DFT results

Sr2CdAs2 (space group Cmc21), (100) surface, 8.8 Å film; r²SCAN+D3(BJ)-ATM; E_vac − E_VBM 3.80 eV
SrPd4Si2 (space group P42/mnm), neutral Pd interstitial, 28-atom cell, from the pure elements; MACE-MPA-0 (machine-learned potential); E_form 2.09 eV